Q: What does r²SCAN on r²SCAN+rVV10 geometries give for a T-phase (P42/nmc) ZrO2 (100) film with 8 layers of metal ions and vacuum on both sides (indexed with a = 3.6 Å, b = 3.6 Å, c = 5.2 Å, 3 × (O → 2 F) per 37 Å² surface cell on each side) (remark: not checked against measurements; it may have no barrier to the lower form; only metastable)?
A: The surface energy γ (mean of both faces, relative to the crystal and free HF and H2O at 0 K) is -0.96 J/m², the E − E_ref (ref.: bulk monoclinic P21/c with isolated HF and H2O at 0 K) is -199.8 meV per cation and the absolute vacuum-level difference between the two surfaces is 0.12 eV.

Q: What does PBEsol on r²SCAN+rVV10 geometries give for a free-standing (100) slab of monoclinic (P21/c) HfO2 with 6 cation layers (pristine surface, (1×2) cell) (remark: not checked against measurements)?
A: The surface energy γ (mean of both faces) is 1.81 J/m², the energy with respect to the bulk monoclinic (P21/c) phase is 513.6 meV per cation and the absolute vacuum-level difference between the two surfaces is 0.00 eV.

Q: What does r²SCAN on r²SCAN+rVV10 geometries give for an unsupported 6-cation-layer (011) slab cleaved from ferroelectric o-Hf0.5Zr0.5O2 (Pca21) (c as the polar axis, Hf and Zr alternating plane by plane, 37 Å² slab cell with 1 × (F replacing O on its negative face plus F⁻ added on its positive face)) (remark: not checked against measurements)?
A: The surface energy γ (mean of both faces, relative to the crystal and free HF and H2O at 0 K) is 0.97 J/m², the E − E_ref (ref.: bulk monoclinic P21/c with isolated HF and H2O at 0 K) is 431.6 meV per cation, the polymorph energy of the bulk from which the slab was cut, measured from the monoclinic (P21/c) bulk is 54.6 meV per cation, the formation energy per surface charge pair from the bare film and HF, with H2O as byproduct (negative values are favorable) is -4.176 eV and the vacuum-level shift on going from the negatively to the positively polarised face is 1.90 eV.